Formula & Space group & System & Method & Remark & Substitution energy E_sub [eV] \\
\hline
CaZnSi & P63/mmc & Li substituting for Zn, 1 in 8 & PBEsol & - & 0.45 \\
Zr2NiSi2 & C2/m, no. 12 & antimony atom occupying a silicon lattice site (4-fold site), 1 in 12 & HSE06 & - & 1.07 \\
SrHfO3 (strontium hafnate) & Cmcm, no. 63 & rhenium atom occupying a strontium lattice site (8-fold site), 1 in 8 & HSE06 & doubtful: the cell's symmetry or starting geometry may have kept it from a lower structure & 9.00 \\
Ge3N4 (germanium nitride) & I4_1/amd, no. 141 & platinum atom occupying a germanium lattice site (6-fold site), 1 in 12 & optPBE-vdW & doubtful: it includes the strain energy of another functional's geometry & 1.22 \\
NiZnAs & F-43m, no. 216 & magnesium atom occupying a zinc lattice site, 1 in 8 & r2SCAN+rVV10 & - & -0.54 \\
Y6RhZn & C2/m, no. 12 & aluminum atom occupying a zinc lattice site, 1 in 4 & HSE06 & - & -0.08 \\
KICl2 (potassium dichloroiodate) & R-3m, no. 166 & bromine atom occupying an iodine lattice site, 1 in 7 & r2SCAN & - & 0.29 \\
GaAl3As4 & I-42m, no. 121 & silicon atom occupying an aluminum lattice site (site 1 of 2), 1 in 15 & PET-OMat-S+D3(BJ) (machine-learned potential) & - & 1.05 \\
Ti2TaSn & P4_2/mmc, no. 131 & manganese atom occupying a titanium lattice site, 1 in 16 & HSE06 & doubtful: it includes the strain energy of another functional's geometry & -1.23 \\
Ga4NP2As & Cm, no. 8 & tellurium atom occupying a phosphorus lattice site (site 2 of 4), 1 in 12 & r2SCAN+SOC & doubtful: it includes the strain energy of another functional's geometry & 1.64 \\
stannite-type Cu2HgSiTe4 & - & palladium atom occupying a silicon lattice site, 1 in 4 & PET-MAD-S 1.6+D3(BJ) (machine-learned potential) & - & 0.53 \\
SrCu2AsSb & P4/nmm, no. 129 & bismuth atom occupying an antimony lattice site, 1 in 8 & HSE06 & - & 0.54 \\
BiRu3O6 & R3 & Fe substituting for Ru (site 2 of 3), 1 in 9 & PBEsol & - & -1.11 \\
rocksalt tin(II) telluride & - & titanium atom occupying a tin lattice site, 1 in 16 & PBEsol & - & 0.36 \\
stannite Cu2ZnGeSe4 & I-42m & In substituting for Zn, 1 in 4 & vdW-DF3-opt1 & doubtful: it includes the strain energy of another functional's geometry & 0.58 \\
BaSb3 & C2/m & Bi substituting for Sb (3-fold site), 1 in 24 & MACE-MPA-0 (machine-learned potential) & - & 0.14 \\
LaIr3Ni2 & P6/mmm, no. 191 & cobalt atom occupying a nickel lattice site, 1 in 12 & r2SCAN & - & 0.53 \\
1T-TiS2 & P-3m1 & Cr substituting for Ti, 1 in 9 & r2SCAN+rVV10 & - & 2.31 \\
monoclinic magnesium tungstate & - & bismuth atom occupying a tungsten lattice site, 1 in 8 & HSE06 & - & 8.86 \\
Cu2CdO4 & I4_1/a, no. 88 & indium atom occupying a cadmium lattice site, 1 in 4 & HSE06 & doubtful: it includes the strain energy of another functional's geometry & -1.36 \\
TaMoS3Se & Cm, no. 8 & chlorine atom occupying a sulfur lattice site (site 1 of 3), 1 in 18 & rVV10 & - & -0.43 \\
Ga3Al3PAs5 & Pmm2, no. 25 & mercury atom occupying a gallium lattice site (next to 3 As and 1 P), 1 in 6 & PBEsol & doubtful & 1.53 \\
Ca3Al2Si2 & C2/m & In substituting for Al, 1 in 10 & r2SCAN & - & 0.05 \\
Cu2PdGeSe4 & I-42m & Cl substituting for Se, 1 in 16 & r2SCAN & - & -0.42 \\
In4Ga4As7Sb & Pm & Pb substituting for In (site 4 of 4), 1 in 8 & PBEsol & - & 1.13 \\
Sc3Ti2TaN6 & C2/m, no. 12 & niobium atom occupying a titanium lattice site, 1 in 6 & r2SCAN & - & 1.42 \\
V & Im-3m & Sc substituting for V, 1 in 32 & PET-OMat-S (machine-learned potential) & - & 1.46 \\
D019 Fe3Ga & - & magnesium atom occupying an iron lattice site, 1 in 18 & HSE06 & doubtful: it includes the strain energy of another functional's geometry & 0.42 \\
ScAlN2 & Pm, no. 6 & phosphorus atom occupying a nitrogen lattice site (site 3 of 6), 1 in 12 & r2SCAN & - & 4.45 \\
Ti4GaC2Se & P-6m2, no. 187 & zirconium atom occupying a titanium lattice site (site 2 of 2), 1 in 16 & HSE06 & - & 0.05 \\
CrMnAs & P4/nmm, no. 129 & magnesium atom occupying a manganese lattice site, 1 in 8 & HSE06 & doubtful: it includes the strain energy of another functional's geometry & -1.60 \\
TaNbW2C3 & R3m, no. 160 & boron atom occupying a carbon lattice site (site 3 of 3), 1 in 12 & PBEsol & - & -0.29 \\